Task: estimate the PBE0-D3(BJ)//ωB97X-D3(BJ) result for MoF₆ + Al(CH₃)₃ → Mo(CH₃)F₅ + Al(CH₃)₂F (gas-phase ligand exchange) (remark: not checked against measurements).
Answer: H(TS) − H(separated reactants) at 298 K on the singlet (S = 0) surface 1.1 kJ/mol

Q: What does r2SCAN+rVV10 + transition-state theory with a kT/h prefactor give for a Ge dangling bond back-bonded to three Ge atoms near the Al₂O₃/Ge(001) interface (0.6 Å into the Ge from interface 2, the lower (001) face of Ge against Al2O3, total charge 0, reaction: Ge• + H2 → Ge-H + H) (remark: one path at one site in one model; the released atom ends up bonded, not free; an end point may not be fully relaxed; not checked against measurements)?
A: The log10 of the forward rate constant (s⁻¹) from the ZPE-corrected barrier at 125 °C is -2.5 and the log10 of the forward rate constant (s⁻¹) from the ZPE-corrected barrier at 400 °C is 4.0.

Task: estimate the rev-vdW-DF2 result for a vacancy on an inner site of N in free-standing monolayer MoSi2N4 (remark: not checked against measurements).
Answer: neutral-state formation energy with gaseous N₂ as the reference phase 4.22 eV

Q: What does LAK on r2SCAN geometries give for a Zn atom (bonded to 4 O at 1.95 to 2.01 Å) in a-InGaZnO (In:Ga:Zn = 1:3:6) (quenched sample no. 1, free of defects) (remark: such values missed their lab check; a learned potential made the glass)?
A: The ⁶⁷Zn NQCC (C_Q) is 15.2 MHz.